Compound & Case & Method & Remark & Result \\
\hline
fluorinated (-111) surface of monoclinic ZrO2 with 18.0 F atoms per nm² & top Zr atom (originally bonded to already come out onto the surface, 6.4 Å from its site, and has 6 F) carrying 1 CO, after surface restructuring, in a cell of 1.33 nm² & r2SCAN+rVV10 & a state may be metastable; the surface has many rebuilt forms, and lower ones may exist; the surface is metastable, as it has a lower form & net Bader charge on the Zr atom 2.82 e; total Bader charge of the ligands 0.07 e; outward movement of the Zr atom -0.20 angstrom; minimum Zr-surface bond length 2.02 angstrom; number of bonds anchoring the zirconium atom to the surface that remain 3 \\
β-ZrF4(100) & top Zr atom (originally bonded to 6 F) carrying 1 Br (the surface has 1 F fewer), 1.54 nm² cell & r2SCAN+rVV10 & - & net Bader charge on the Zr atom 2.75 e; outward movement of the Zr atom 0.00 angstrom; minimum Zr-surface bond length 2.01 angstrom; number of bonds anchoring the zirconium atom to the surface that remain 5 \\